| crystal | space group | system | method | remark | equilibrium activation energy of diffusion by Rh vacancies, from its most stable site (Rh-rich) [eV] | equilibrium activation energy of diffusion by Rh vacancies, from its most stable site (Si-rich) [eV] |
|---|---|---|---|---|---|---|
| orthorhombic RhSi (rhodium silicide) | Pnma | W impurity, rich limits set by the pure elements or spontaneous vacancies, ignoring other compounds | r2SCAN | this method missed its lab check; this route is in doubt | 6.14 | 3.87 |